Computed values

The reaction O-H* + MoO2Cl2 → O-MoO2Cl* + HCl at a full inhibitor layer of aniline (bound by aniline + OH* → C6H6N* + H2O; 3.4 per nm²) on amorphous SiO2 film surface with an areal OH density of 4.1/nm² (1.45 nm² cell, gas at 10 Pa) was studied in transition-state theory on optB88-vdW//r²SCAN+rVV10 (remark: not checked against measurements; one patch of a glass that a learned potential made; the slab has a lower form; with estimated vibrations), where its log10(r_net / s⁻¹) per site at 250 °C, competing reactions neglected equals -11.4, its log10(r_net / s⁻¹) per site at 400 °C, competing reactions neglected equals -8.9 and its log10(r_net / s⁻¹) per site at 550 °C, competing reactions neglected equals -7.3.
The reaction [C2H3O2]* + HfCp(OMe)3 → OMe* + [C2H3O2]Hf(C5H5)(OMe)2 (HfCp(OMe)3 = (cyclopentadienyl)trimethoxohafnium) at a full inhibitor layer of acetic acid (bound by AcOH + NH2* → C2H3O2* + NH3; 4.3 per nm²) on amorphous Si3N4 with surface densities of 4.3 NH2 and 4.3 NH per nm² (1.16 nm² cell, gas at 10 Pa) was studied in transition-state theory on HSE06-D3(BJ)//r²SCAN+rVV10 (remark: not checked against measurements; a higher saddle may lie on the way; from a constrained structure, not a true saddle; its edge-sharing tetrahedra may be unusually reactive; one patch of a glass that a learned potential made; the by-product is still bonded; the slab has a lower form; with estimated vibrations), where its log10(r_net / s⁻¹) per site at 150 °C, competing reactions neglected equals -16.4, its log10(r_net / s⁻¹) per site at 250 °C, competing reactions neglected equals -14.7 and its log10(r_net / s⁻¹) per site at 350 °C, competing reactions neglected equals -13.4.
Within transition-state theory on rev-vdW-DF2//r²SCAN+rVV10, the reaction MoF6 → MoF5* + F* on O-precovered Ru(0001) (θ = 0.25 ML, hcp hollows, 2×2 structure) (1.01 nm² cell, gas at 10 Pa) (remark: this method missed its lab check on sticking probabilities; a structure isn't fully relaxed; the product can fall back, so it assumes a further step that takes 1 s) is found to have a log10(r_net / s⁻¹) per site at 150 °C, competing reactions neglected of 4.1, a log10(r_net / s⁻¹) per site at 250 °C, competing reactions neglected of 1.3, a log10(r_net / s⁻¹) per site at 350 °C, competing reactions neglected of -0.8 and a log10(r_net / s⁻¹) per site at 450 °C, competing reactions neglected of -2.3.
Within transition-state theory on rev-vdW-DF2//r²SCAN+rVV10, the reaction Hf(OiPr)4 → Hf(OiPr)3* + OiPr* (Hf(OiPr)4 = tetraisopropoxohafnium) at a full inhibitor layer of butanethiol (bound by BuSH → C4H9* + S* + ½ H2; 2.7 per nm²), less one molecule per cell, on bare tungsten(110) (1.48 nm² cell, gas at 10 Pa) (remark: not checked against measurements; a higher saddle may lie on the way; an unconfirmed saddle; the inhibitors move aside, over an unknown barrier; the product can fall back, so it assumes a further step that takes 1 s; with estimated vibrations) is found to have a log10(r_net / s⁻¹) per site at 150 °C, competing reactions neglected of -8.6, a log10(r_net / s⁻¹) per site at 250 °C, competing reactions neglected of -8.4 and a log10(r_net / s⁻¹) per site at 350 °C, competing reactions neglected of -10.1.
Within transition-state theory on ωB97M-V//r²SCAN+rVV10, the reaction [C4H12NSi]* + Mo(CO)6 → [C4H12NSi]Mo(CO)5* + CO at a full inhibitor layer of bis(dimethylamino)dimethylsilane (bound by SiMe2(NMe2)2 + H* → SiC4H12N* + C2H7N; 1.8 per nm²), less one molecule per cell, on amorphous Al2O3 with 7.2 OH per nm² (1.11 nm² cell, gas at 10 Pa) (remark: not checked against measurements; one patch of a glass that a learned potential made; the slab has a lower form; with estimated vibrations) is found to have a log10(r_net / s⁻¹) per site at 150 °C, competing reactions neglected of -10.3, a log10(r_net / s⁻¹) per site at 250 °C, competing reactions neglected of -8.5 and a log10(r_net / s⁻¹) per site at 350 °C, competing reactions neglected of -7.2.
The reaction C5H13O2Si* + H2 → C5H14O2Si + H* at a full inhibitor layer of trimethoxy(propyl)silane (bound by Si(nPr)(OMe)3 + H* → SiC5H13O2* + CH4O; 2.5 per nm²) on amorphous HfO2 film surface with an areal OH density of 6.7/nm² (1.19 nm² cell, gas at 10 Pa) was studied in transition-state theory on HSE06-D3(BJ)//r²SCAN+rVV10 (remark: r2SCAN+rVV10 missed its lab check on layers' densities and losses; a higher saddle may lie on the way; one patch of a glass that a learned potential made; the loss may only thin the layer; the reference surface relaxed to a lower form), where its log10(r_net / s⁻¹) per site at 150 °C, competing reactions neglected equals -21.3, its log10(r_net / s⁻¹) per site at 250 °C, competing reactions neglected equals -16.9, its log10(r_net / s⁻¹) per site at 350 °C, competing reactions neglected equals -13.9 and its log10(r_net / s⁻¹) per site at 450 °C, competing reactions neglected equals -11.8.